First-principles data

Task: estimate the DFT-r2SCAN result for YAg2ScO4 [P-3m1].
Answer: electrons per atom (filled shells, O 2p) 5.0 and band centre from the valence band top (filled shells, O 2p) -2.66 eV

Task: estimate the r2SCAN+U result for SrMn4O8 [C2/m].
Answer: other spins edge below the valence band top 1.59 eV and other spins edge above the conduction band bottom 0.63 eV

Task: estimate the r2SCAN+U result for Rb2MnU3O11 [R-3c].
Answer: electrons per atom (filled shells, U 5f) 2.4, band centre from the valence band top (filled shells, U 5f) -2.35 eV, electrons per atom (filled shells, O 2p) 4.6 and band centre from the valence band top (filled shells, O 2p) -2.69 eV

Q: What does DFT-r2SCAN give for RhIr2Ga3 [P4/mmm]?
A: The elastic constant (C11) is 333 GPa, the elastic constant (C12) is 185 GPa, the elastic constant (C13) is 184 GPa, the elastic constant (C33) is 330 GPa, the elastic constant (C44) is 76.1 GPa and the elastic constant (C66) is 77.1 GPa.

Q: What does r2SCAN+rVV10 give for RbLa2AgS4 [Cmcm]?
A: The electrons per atom (filled shells, Rb 4p) is 6.0, the band centre from the valence band top (filled shells, Rb 4p) is -10.08 eV, the electrons per atom (filled shells, Ag 4d) is 9.8, the band centre from the valence band top (filled shells, Ag 4d) is -3.42 eV, the electrons per atom (filled shells, La 5d) is 1.8 and the electrons per atom (filled shells, La 4f) is 0.2.

Q: What does DFT-r2SCAN give for LaCo4Sn12 [Im-3]?
A: The electrons per atom (filled shells, Sn 5s) is 1.5, the band centre from the Fermi level (filled shells, Sn 5s) is -7.02 eV, the electrons per atom (filled shells, Sn 5p) is 2.5 and the band centre from the Fermi level (filled shells, Sn 5p) is -2.87 eV.

Q: What does DFT-r2SCAN give for Sc2Pt3Al [R-3m]?
A: The mean Bader basin volume (Sc) is 11.1 Å³, the mean Bader basin volume (Pt) is 24.2 Å³ and the mean Bader basin volume (Al) is 6.4 Å³.

Task: estimate the DFT-r2SCAN result for SrFePu2N4 [Cmcm].
Answer: formation energy -1.14 eV per atom